{"formula": "Mg14InAl", "sg": "P4/mmm", "xc": "r2SCAN", "intensity reflection coefficient at 450 nm [%]": 89, "intensity reflection coefficient at 550 nm [%]": 89, "intensity reflection coefficient at 633 nm [%]": 89, "intensity reflection coefficient at 650 nm [%]": 88}
{"formula": "Pt2CuSn4", "sg": "R-3m", "xc": "r2SCAN", "intensity reflection coefficient at 450 nm [%]": 63, "intensity reflection coefficient at 550 nm [%]": 55, "intensity reflection coefficient at 633 nm [%]": 61, "intensity reflection coefficient at 650 nm [%]": 63}
{"formula": "Y2CoGa", "sg": "Amm2", "xc": "r2SCAN", "intensity reflection coefficient at 450 nm [%]": 48, "intensity reflection coefficient at 550 nm [%]": 53, "intensity reflection coefficient at 633 nm [%]": 58, "intensity reflection coefficient at 650 nm [%]": 58}
{"formula": "Ba3Pd7Al2", "sg": "R-3m", "xc": "r2SCAN", "intensity reflection coefficient at 450 nm [%]": 50, "intensity reflection coefficient at 550 nm [%]": 49, "intensity reflection coefficient at 633 nm [%]": 50, "intensity reflection coefficient at 650 nm [%]": 51}